DFT results

(011) Na2Li2Sr2CaSi2N6 surface (space group P1); DFT-r2SCAN (remark: may be polar); surface energy γ: 0.9 J/m²
Pt7Au3Se20 (space group C2/m), NSP calculation; r²SCAN+rVV10; ΔEf: -0.3 eV/atom